First-principles data

- tetragonal Hf5Ru intermetallic in #123: SevenNet-0 (machine-learned potential) volume 20.6 Å³ per atom
- trigonal rubidium magnesium chromium bromide (RbMgCrBr6) in #149: HSE06 volume 34.1 Å³ per atom
- orthorhombic ordered In0.5Al1.5NAs in #35: PET-OMAD-S (machine-learned potential) (remark: doubtful: it relaxed to a cell whose proportions differ from the given one's by over 8%) volume 16.9 Å³ per atom
- Co2Ru4Ni6Cu3 in C2/m: HSE12 (remark: doubtful) volume 12.6 Å³ per atom